Within r2SCAN+rVV10, a free-standing (110) film of 8 cation layers cut from monoclinic (P21/c) Hf0.5Zr0.5O2 (Hf and Zr in alternate planes, with 1 × (O replaced by 2 Cl) on each face per 38 Å² cell) (remark: not checked against measurements) is found to have an average bond length d_avg in cation layer 7 counted from the side where the vacuum level is higher of 2.157 Å and an average bond length d_avg in cation layer 8 counted from the side where the vacuum level is higher of 2.161 Å.